LDA run on Sr2H3B5O11 in C2, F substituting for O (site 6 of 6), 1 in 22 (remark: doubtful) finished: net spin magnetic moment per cell = 0.000 μB, largest single-site spin moment (m_max) = 0.000 μB